Calculated properties

PBEsol run on Si(001)-(2×1) surface terminated with hydrogen except at the reaction site, band of the antisymmetric deformation of CH3 bonded to Ge (2 modes per cell) at the reacting site after the step SiH3CH3(g) → SiH3* + CH3* (at neighbouring atoms of two dimers in one row (bare Ge and bare Ge)), 2.4 nm² surface cell (remark: the product may have lower forms) finished: harmonic wavenumber (intensity-weighted mean) = 1378 cm-1